Task: estimate the LDA result for PbB2HfS6 (space group R-3).
Answer: V/N 20.7 Å³/atom